Simulation summary

According to DFT-r2SCAN, Ru2ZrPb (Fm-3m, #225) has a magnetic moment of 0.00 Bohr magnetons per atom.
At the DFT-r2SCAN level, δ-LiV2O5 shows a magnetic moment of 0.00 Bohr magnetons per atom.
At the DFT-r2SCAN level, Ta3WCo12 (Im-3m, #229) shows a magnetic moment of 0.39 Bohr magnetons per atom.
At the DFT-r2SCAN level, Na2Sr4(O2)5 (C2/c, #15) shows a magnetic moment of 0.00 Bohr magnetons per atom.
At the DFT-r2SCAN level, Zr4SnC3 (P63/mmc, #194) shows a magnetic moment of 0.00 Bohr magnetons per atom.
According to DFT-r2SCAN, Ca4Sc2Ir3O4 (I4/mmm, #139) has a magnetic moment of 0.00 Bohr magnetons per atom.
According to DFT-r2SCAN, NaY11C6 (Cm) (remark: the magnetic order is undecided) has a magnetic moment of 0.15 Bohr magnetons per atom.
According to DFT-r2SCAN, ZrTaSi2PS (P21/m) has a magnetic moment of 0.00 Bohr magnetons per atom.